Calculated properties

When Si on Al's site next to Zr on Al's site in α-Al2O3 (R-3c) (charge +1, spin 1/2, about C1 symmetry, nucleus: Al with 6 O at 1.84 to 1.98 Å, 3.57 Å from the atom with the most spin) is calculated with DD-PBE0 on HSE06 geometries (remark: this charge is never the stable one; the isotropic part lacks core polarization), the isotropic component of the aluminum-27 hyperfine interaction is 8.01 MHz and the ²⁷Al anisotropic hyperfine constant b (A∥ = a + 2b) is 0.73 MHz.
When Sb diffusing by the vacancy mechanism in titanium trialuminide (TiAl3) (I4/mmm, #139) (on Al's site, paired with a vacancy of Al) is calculated with PBEsol on r2SCAN geometries (remark: the same calculation in r2SCAN missed its lab check; an upper bound), the extrinsic diffusion activation energy (fixed vacancy concentration) is 0.51 eV.
We ran LC-ωPBE-D3(BJ)/SMD//B3LYP-D4 with no outer waters on the aqueous conversion of [Ge(C3H2O4)(H2O)] (trigonal pyramidal, singlet, ligand bound by 2 carboxyl O) to [Ge(C3H2O4)(H2O)2] (seesaw, singlet, ligand bound by 2 carboxyl O) (balanced by liquid water; ligand, in any protonation state: malonate) (remark: not checked against measurements) and found that its standard-state Gibbs free energy change (25 °C) is 13.2 kJ/mol.
We ran RPBE on rescaled r2SCAN geometries on a free-standing 3.11 nm thick (110) film of copper dialuminide (CuAl2) (I4/mcm, #140) (29 atomic layers, both faces Al-terminated and cut 1.35 Å above the next Al layer, with 4.9 N atoms/nm² adsorbed in an ordered layer on the top face, 300 K, current along [1-1-1]) (remark: not checked against measurements) and found that its conductance per unit width in the ballistic limit (Fermi energy shifted by -0.2 eV) is 24.8 G₀/nm, its conductance per unit width in the ballistic limit (Fermi energy shifted by -0.1 eV) is 23.9 G₀/nm, its conductance per unit width in the ballistic limit (Fermi energy shifted by +0.1 eV) is 24.6 G₀/nm and its conductance per unit width in the ballistic limit (Fermi energy shifted by +0.2 eV) is 24.4 G₀/nm.
We ran optB88-vdW//rev-vdW-DF2 on the decomposition of surface-bound SiH3CH3 to surface-bound SiH2CH3 and H on Si-terminated MnP-type RhSi(011) (b < a < c) bearing a F precoverage of 10.1 per nm² (1.58 nm² cell) (remark: the same calculation in rev-vdW-DF2 missed its lab check on clean surfaces' barriers; the layer has a lower arrangement that the search missed; the surface itself rearranges; counts from the reactant's rearranged layer; may include a further rebuilding of the surface; the barrier may be too low, as DFT didn't follow the whole path; it binds differently on the clean surface) and found that its TS energy shift, covered minus clean surface, gas-referenced is -0.17 eV.
We ran one-shot HSE06 on r2SCAN+rVV10 orbitals and geometries on an M-phase (P21/c) HfO2 (001) film with 6 layers of metal ions and vacuum on both sides (2×1 cell, bare, doped with 2 Dy for Hf and 1 O vacancy per 53 Å² cell, dopants in the middle layers) (remark: not checked against measurements; the k-mesh can miss a band edge; 4f levels left out) and found that its ionization energy of the surface with the higher vacuum level is 8.18 eV, its ionization potential (IP) at the face with the lower vacuum level is 7.70 eV, its electron affinity referenced to the higher of the slab's two vacuum levels is 3.39 eV, its electron affinity χ at the face with the lower vacuum level is 2.91 eV and its calculated electronic band gap (counting any surface states) is 4.79 eV.
When the etch step (*O)2Si(OH)2 + HF(g) + NH3(g) → (*O)SiF(OH)2 + *OH + NH3(g) (HF breaking the Si-O back bond, with NH3 as the proton's relay) on amorphous SiO2 surface bearing 4.1 OH per square nanometre (at a site where one Si atom starts bonded to O at 1.60, O at 1.63, O at 1.64, O at 1.64 Å, 1.45 nm² cell) is calculated with ωB97M-V//r2SCAN+rVV10 (remark: r2SCAN+rVV10 missed its lab check on barriers; a higher saddle may lie on the way; one patch of a glass that a learned potential made; one site of one small amorphous model; the saddle covers only a later part of the step; the saddle covers only part of the step; the surface is metastable, as it has a lower form), the reverse barrier from the adsorbed products is 0.15 eV.
We ran r2SCAN on Ca-Nb codoped zincblende GaN with 16.7% and 8.33% of the cations replaced, respectively (stress-free, one quasi-random Ga36Ca8Nb4N48 cell) (remark: not checked against measurements) and found that its ΔE relative to wurtzite is 88.9 meV per formula unit.